First-principles data

G0W0@ωB97X-D3(BJ)//ωB97X-D3(BJ) predicts that gaseous SiOF(OH) (name: fluoro(hydroxo)oxosilicon) has a binding energy of occupied level 7, counted from the highest, with levels of like energy grouped of 17.5 eV and a binding energy of occupied level 8, counted from the highest, with levels of like energy grouped of 18.9 eV. r²SCAN gives Ga on As's site in zinc-blende GaAs [F-43m] (net spin 3 μB at charge +1 and 2 μB at charge 0) (remark: the spin is unsure; one charge would lose its carrier to a band; such energies were too low in their lab check) an Eem^vert (e⁻ capture, initial q = +1) of 0.81 eV and a Franck-Condon photoionization energy for hole release from charge +1 of 0.15 eV. DD-PBE0 predicts that an O vacancy in amorphous In-W-Zn oxide (In:W:Zn = 3:1:2) (24 sampled sites that can trap electrons, Fermi level at the conduction band minimum) (remark: a learned potential made the glass; not checked against measurements; single trapped electrons weren't searched, and may be lower in hybrids) has a percentage of sites with q = 0 as the lowest-energy charge state of 96 % and a percentage of sites with q = +1 as the lowest-energy charge state of 4 %. PBEsol on HSE06 geometries gives nitrogen in an interstitial position in cubic In2O3 (charge +2, spin 1/2, about C1 symmetry, nucleus: N with 2 O at 1.34 Å and 1 In at 2.29 Å, part of the defect and with the most spin) an isotropic part of the nitrogen-14 hyperfine tensor of 24.9 MHz, a ¹⁴N dipolar HFCC A_dip (A∥ = A_iso + 2A_dip) of 34.7 MHz, a ¹⁴N quadrupole coupling constant e²qQ/h of 4.73 MHz and a spin density integrated over the atom's Voronoi cell of 0.579 electrons. r²SCAN gives an O atom (bonded to 2 Ga and 1 Zn; 2.55 Å from the defect) (the lower in shift of 2 such) at interstitial H (charge -1; as H on metal; nearest metals Ga at 1.8 Å, In at 2.1 Å, Ga at 2.5 Å, Zn at 2.6 Å and Ga at 2.6 Å) in amorphous In-Ga-Zn-O (In:Ga:Zn = 1:3:2) (remark: not checked against measurements; a learned potential made the glass; usually not the lowest form at this charge; without the cell's charged background, about 0.2 eV higher per unit of positive charge; with the core hole its sign may differ) an initial-state chemical shift of the O 1s binding energy from its mean in the defect-free film of -0.52 eV and a change in the atom's initial-state O 1s binding energy on introducing the defect of -0.48 eV. harmonic transition-state theory on r²SCAN+rVV10//rev-vdW-DF2 gives the reaction Sc(Me-amd)3* → Sc(Me-amd)2* + Me-amd* on Al/Sc-terminated Al3Sc(111) precovered with 2.0 Me-amd per nm² (2.03 nm² cell, Me-amd: N,N'-dimethylacetamidinate) (remark: the same calculation in rev-vdW-DF2 missed its lab check on clean surfaces' barriers; the layer rearranges into a higher form than its reference, and a lower one may exist; may be too fast, as any rise to the separated fragments isn't counted) a lg(k_fwd/s⁻¹) at 200 °C of -3.9, a lg(k_fwd/s⁻¹) at 300 °C of -1.7 and a lg(k_fwd/s⁻¹) at 400 °C of -0.2. r²SCAN predicts that chlorine on the carbon site adjacent to a silicon vacancy in 4H-SiC [P6_3mc, no. 186] (hk configuration, Si(h) and C(k) sites, total magnetic moment 1 μ_B for q = +2 and 2 μ_B for q = +1) (remark: the spin is unsure; may be a broken-symmetry spin state; such barriers missed their lab check, and real ones can be far lower) has an Eb,p (classical, CC diagram, q = +1 before capture) of 0.03 eV and a Marcus barrier height for hole trapping at the defect with charge +1 of 0.03 eV. HSE06 predicts that silver on the hafnium site in ordered Hf0.5Zr0.5O2 [Pc, no. 7] (polar orthorhombic phase, Hf and Zr in alternate (001) planes, charge -2, spin 1/2, about C1 symmetry, nucleus: O with 1 Hf at 2.06 Å, 1 Zr at 2.06 Å and 1 Ag at 2.10 Å, 2.1 Å from the atom with the most spin) has a p-orbital spin population in the atom's PAW sphere of 0.111 electrons. r²SCAN+rVV10 predicts that an O atom (in C2H6AlO; bonded to C and Al; accepting an H bond from O) of the adsorbed product of the step O-AlMe2* + N2O → O-AlMe(OMe)* + N2 (earlier: AlMe3 monomer binds at O-H and loses Me as CH4) on silanol-terminated SiO2 (α-cristobalite, (101) face) with 4.9 single ≡Si–OH sites per nm² (at a coverage of 0.61/nm²) (remark: the product may have lower forms) has an O-C bond distance of 1.42 angstrom, an O-Al bond distance of 1.74 angstrom, a H···acceptor distance of the hydrogen bond accepted from O of 1.57 angstrom and a height h above the top non-H atom of the adsorbate-free slab of 1.2 angstrom. LC-ωPBE-D3(BJ)/SMD//B3LYP-D4 predicts that aqueous-phase scission of the silicon–oxygen bond in SiF3-OSiH3 (a molecular model for SiO2) by HF (plus 6 explicit H2O, etchant conc. 1 M, proceeding associatively) (remark: this method missed its lab check; in ωB97M-V/SMD it lies below a neighboring minimum, so is no barrier from that side) has a free energy of the third activated complex (H transfer) relative to the sum of the individual reactant free energies at 25 °C of -7.8 kJ/mol. HSE06-D3(BJ)//r²SCAN+rVV10 predicts that the reaction ZnEt* → Zn* + Et* (further dissociation; following ZnEt2 → ZnEt* + Et*; the grafted Zn is bonded to two O of the surface) on bare anatase TiO2(101) (1.16 nm² cell) (remark: not checked against measurements) has an energy change of the reaction of 1.25 eV and a ΔEr to the product at the lowest-energy site found of 1.20 eV. RPBE on rescaled rev-vdW-DF2 geometries predicts that C diffusion toward the bulk at the (111) face of Ni in its ferromagnetic state (2.1 × 10¹⁴ C atoms/cm², migration from the most favorable site no deeper than 2.15 Å to the most favorable one 2.15–4.3 Å deep) (remark: the same calculation in rev-vdW-DF2 missed its lab check) has an Ea (overall, without ZPE) of 2.08 eV. HSE06 on r²SCAN geometries gives cleavage fracture on (10-10) planes in NbLiO3 [R3c, no. 161] (LiNbO3 structure type, 1.13 Å gap between the cut planes, O termination on both surfaces) (remark: not checked against measurements; a lower magnetic state may have been missed; a lower structure may be missing; may depend on the slab's thickness) a Griffith work of fracture after relaxation in a 1×1 in-plane cell (both fracture surfaces together) of 2.06 J/m². r²SCAN+rVV10 gives polar orthorhombic (Pca21) Hf0.5Zr0.5O2 with Sc on 6.25% of the cation sites and P on 6.25% of the cation sites (stress-free, one quasi-random Hf14Zr14Sc2P2O64 cell, single domain, axis 1 the long one and 3 along the polarization as counted from fluorite) (remark: not checked against measurements; linear only in small strains; functionals disagree widely) a clamped-film piezoelectric coefficient d33,f along c of -1.37 pm/V. BEEF-vdW on rev-vdW-DF2 geometries gives an ordered monolayer of the amine C6H7N (R-NH2 → RNH2*, R = phenyl) on bare Pt(111) surface (molecules packed at 3.75 per nm², 1 to a cell) (remark: not checked against measurements) a SAM formation energy per molecule vs the unfunctionalized surface and gas-phase precursor (negative if exothermic) of -0.63 eV and a bare-surface work function Φ0 of 5.93 eV. HSE06 predicts that fluorine on the oxygen site adjacent to strontium on the hafnium site in monoclinic HfO2 (charge 0, spin 1/2, on the O site with 3 Hf at a mean 2.08 Å, about C1 symmetry, nucleus: Hf with 7 O at 2.04 to 2.23 Å, 3.08 Å from the atom with the most spin) (remark: this charge is never the stable one; the isotropic part lacks core polarization) has a smallest-magnitude principal value of the ¹⁷⁷Hf hyperfine tensor of -6.48 MHz, a hafnium-177 hyperfine interaction tensor eigenvalue with the middle absolute value of -6.59 MHz and a ¹⁷⁷Hf A-tensor eigenvalue of largest magnitude of -7.46 MHz. LDA predicts that rutile TiO2 with 2 Ti replaced by Y and 1 by W in a supercell of 16 formula units (energetically most favorable arrangement found, stress-free (P1), referred to the ideal rutile cell with a ≤ b) (remark: not checked against measurements; the rutile cell can't hold a distortion that may lower it; undoped rutile TiO2 comes out much too soft; includes local shifts around the defects) has a mean Ti polar displacement ⟨ua⟩ of 0.011 angstrom, a mean Ti polar displacement ⟨ub⟩ of 0.003 angstrom and an average Ti polar off-centering along c of 0.054 angstrom. HSE06 on r²SCAN geometries predicts that an O atom (bonded to 2 In and 1 Zn; 2.92 Å from the defect) at an O vacancy (charge +2; the missing O was bonded to 4 In; nearest metals In at 2.2 Å, In at 2.4 Å, In at 2.5 Å, In at 2.8 Å and Zn at 3.3 Å) in amorphous In-Ga-Zn-O (In:Ga:Zn = 3:1:1) (remark: such values missed their lab check; a learned potential made the glass; includes a lasting rearrangement of the glass) has a ¹⁷O quadrupolar coupling constant C_Q of 5.76 MHz. ωB97X-D3(BJ) gives gaseous NbF4(OiPr)⁺ (doublet, cation of: tetrafluoro(isopropoxo)niobium) (remark: the ion is at best metastable) a Hirshfeld charge of the niobium atom of 1.24 e, a minimum Hirshfeld charge on a single F atom of -0.17 e, a maximum Hirshfeld partial charge among the F atoms of -0.15 e, a Hirshfeld (stockholder) charge of the isopropoxy moiety of 0.43 e, an integrated spin density on the Nb atom (Hirshfeld partitioning) of 0.01 and a lowest spin population on an individual fluorine atom from Hirshfeld analysis of 0.00. r²SCAN ΔSCF on r²SCAN+rVV10 geometries predicts that a surface Cu atom (bonded to H and O; 0.8 Å below the adsorbate-free surface's top heavy atom) beside reacted trisilylamine (split into H8NSi3 (on Cu and O) and H (on Cu)) on bare Cu2O (111) substrate (at a coverage of 0.81/nm²) (remark: its lab check passed, but had no case like this; another termination may be more stable; the surface is metastable, as it has a lower form; its calibration, in a metal, may not carry over; other products may be lower; less sure for a transition metal in a compound) has a binding energy Eb of the copper 2p3/2 level with respect to the vacuum level of the surface without adsorbates (calibrated to one measured line) of 937.52 eV. HSE06-D3(BJ)//r²SCAN+rVV10 predicts that the reaction In(SCH3)2* + F* → In vacancy + InF(SCH3)2(g) at a top In atom (originally bonded to 6 F) on (01-12) surface of InF3 (lateral cell area of 1.17 nm²) (remark: not checked against measurements) has an energy to desorb the etch product of 4.42 eV. r²SCAN gives an O atom (bonded to 1 In, 1 Ga and 1 Zn; 2.12 Å from the defect) at an O vacancy (charge +2; the missing O was bonded to 1 Ga and 2 Zn; nearest metals Zn at 2.1 Å, Ga at 2.1 Å, Zn at 2.9 Å, In at 2.9 Å and Ga at 3.1 Å) in amorphous InGaZnO4 generated with a cooling rate of 3 K/ps (remark: not checked against measurements; a learned potential made the glass; includes a lasting rearrangement of the glass; without the cell's charged background, about 0.2 eV higher per unit of positive charge; with the core hole its sign may differ) an initial-state chemical shift of the O 1s binding energy from its mean in the defect-free film of 0.28 eV and a change in the atom's initial-state O 1s binding energy on introducing the defect of 0.30 eV. HSE06 on r²SCAN geometries gives heavily hafnium-doped GaAs (F-43m, 1.4×10²¹ dopant atoms/cm³ on 6.25% of the gallium sites) (neutral dopants in a periodic supercell, undoped r2SCAN lattice parameters, without SOC) (remark: not checked against measurements) a mean energy of the fourth-lowest majority-spin Hf d level in the conduction band (above the valence band edge) of 2.69 eV, a bottom of the fourth-lowest majority-spin Hf d level in the conduction band (above the valence band edge) of 2.68 eV, a top of the fourth-lowest majority-spin Hf d level in the conduction band (above the valence band edge) of 2.73 eV, a filling of the fourth-lowest majority-spin Hf d level in the conduction band of 0.0 % and a share on Hf of the fourth-lowest majority-spin Hf d level in the conduction band of 32 %. r²SCAN predicts that Cl migration by the interstitial mechanism in Mo2C [Pbcn] (at the highest saddle for diffusion within the (010) plane, Cl next to 6 Mo and 4 C, host C displaced off the lattice sites) has a Cl Bader charge of -0.80 e and a chlorine atomic volume V from Bader partitioning of 13.6 Å3.